| crystal | symmetry | case | theory | remark | result | experimental value |
|---|---|---|---|---|---|---|
| AsCsNa2 | R3m, rhombohedral | - | hybrid DFT (HSE06) | - | density 2.833 g/cm^3; average nearest-neighbor distance 3.110 Å; cell parameter a 5.108 Å; c 19.75 Å; shortest Na–X distance (X any atom) 2.950 Å | - |
| CeMg2Si2-type As2BaPd2 | - | pressurized to 3 GPa | RPA@r2SCAN | - | enthalpy difference with respect to the I4/mmm structure -0.860 meV atom⁻¹ | - |
| C4H10Se | P1, triclinic | cell parameters taken from C4H10S | DFT (LDA) | - | m_e* 0.99 m_e | - |
| CrMo3V8 | C2/m, monoclinic | (100) in-plane biaxial strain of +0.5% | hybrid DFT (HSE06) | - | theoretical VBM–CBM gap 0.00 eV | - |
| PdPt3Se8 | R-3, rhombohedral | (0001) in-plane biaxial strain of +1.6% | DFT-PBEsol | - | density of states N(E) averaged over approximately E_F ± 0.4 eV 0.600 states/eV per atom; E(ε) − E(0) 4.502 meV atom⁻¹; ⟨σ_∥⟩ (tension positive) 2.263 GPa | - |
| B2 BrCs | - | (110) in-plane biaxial strain of -0.8% | G0W0+BSE | - | binding energy of the first direct exciton 0.563 eV; lowest dipole-allowed exciton energy 6.430 eV; index of refraction at 589 nm (excitons included) 1.772 | unstrained BrCs (Pm-3m): refractive index = 1.67 (at 3000 nm) |
| Li2O3SeTa2 | P3m1, trigonal | - | MACE-MPA-0 (machine-learned potential) | - | Voigt–Reuss–Hill shear modulus 57.47 GPa; Young's modulus (Voigt–Reuss–Hill average) 150.0 GPa; elastic tensor component C11 252.1 GPa; elastic tensor component C12 102.4 GPa; elastic tensor component C13 54.63 GPa; elastic tensor component C33 232.3 GPa | - |
| Lu2AlNbO7 | Cm | - | vdW-DF-cx | doubtful | harmonic mean of the directional hole effective masses 3.304 m_e | - |
| Cr2N4TiV | Pmm2, orthorhombic | pressurized to 1.5 GPa | mBEEF | doubtful | density of states N(E) averaged over approximately E_F ± 0.2 eV 0.260 states/eV per atom; electron spin polarization in an energy window around E_F -83.12 %; maximum local spin moment 2.597 Bohr magnetons | - |
| AgScSe2 | P-3m1, trigonal | (10-10) in-plane biaxial strain of +2.25% | DFT (r2SCAN) | - | harmonic mean of the directional hole effective masses 0.296 m_e; E(ε) − E(0) 6.941 meV atom⁻¹; ⟨σ_∥⟩ (tension positive) 2.116 GPa | - |
| As3B7Sb4 | R3, rhombohedral | (0001) in-plane biaxial strain of -3.6% | GLLB-SC | - | harmonic mean of the directional hole effective masses 0.246 m_e | - |
| GaTe2Tl | I4/mcm, tetragonal | - | HSEsol | - | theoretical VBM–CBM gap 0.61 eV | band gap = 1.2 eV (indirect) |
| Bi2Li3Y | P-3m1, trigonal | - | hybrid DFT (HSE06) | - | density of states N(E) averaged over approximately E_F ± 0.2 eV 0.035 states/eV per atom | - |
| Cs2NaIrO6 | Fm-3m | - | DFT (r2SCAN) | - | m_e* 1.09 m_e | - |
| AuBGeS4 | I-4, tetragonal | cell parameters taken from AgBGeS4 | PET-MAD-S 1.6 (machine-learned potential) | - | incompressibility 64 GPa | - |
| Ca2GeS3 | C2/c | - | SOGGA | doubtful: it includes the strain energy of another functional's geometry | formation enthalpy -1.48 eV atom⁻¹ | - |
| YInTeSe | R3m | - | SevenNet-0 (machine-learned potential) | - | volume per atom 31.5 A^3/atom | - |
| AlAsN5P5 | P-6m2, hexagonal | - | RPA@r2SCAN | - | formation enthalpy 1.14 eV atom⁻¹ | - |
| PRhTh | F-43m, cubic | - | DFT-PBEsol | - | formation enthalpy -1.00 eV atom⁻¹ | - |
| Cu2NiSn4 | R-3m, rhombohedral | - | DFT (r2SCAN) | - | volume per atom 19.5 A^3/atom | - |
| ordered Ta0.5Nb0.5N | Imm2, orthorhombic | -3% equibiaxial strain in (001), other strain components zero | vdW-DF2 | - | theoretical smallest valence-to-conduction band gap at the same k-point 0.881 eV | - |
| Fe6GaGe | P4/mmm, tetragonal | (001) in-plane biaxial strain of -1.5% | DFT-PBEsol | - | net spin moment 1.66 μ_B/atom | - |
| Au2CuSn | Fm-3m, cubic | pressurized to 2 GPa | DFT-PBEsol | - | softest optical mode frequency at q = 0 (negative if unstable) 84.08 1/cm | - |
| Hf2MnOs3 | R-3m, rhombohedral | - | PET-OMat-S (machine-learned potential) | - | incompressibility 222 GPa | - |